First-principles data

We ran HISS on the point defect Ir<sub>i</sub> in ZB GaAs (net spin 2 μB at charge +1 and 1 μB at charge 0, in a metastable form at charge +1) (remark: the spin is unsure; from an extrapolated curve; such barriers missed their lab check, and real ones can be far lower) and found that its classical capture barrier from the configuration-coordinate curves (hole capture at charge 0) is 0.03 eV.
We ran rev-vdW-DF2 on SiHBr<sub>2</sub>(ads) → SiHBr(ads) + Br(ads) on TiSi(210) (Si termination, b < c < a setting) (remark: this method missed its lab check) and found that its activation barrier from the adsorbed reactant is 0.09 eV.